Task: estimate the DFT (r2SCAN) result for a (110) slab of Sr$_2$MgTeO$_6$ in C2/m, No. 12.
Answer: surface energy 1.4 J/m2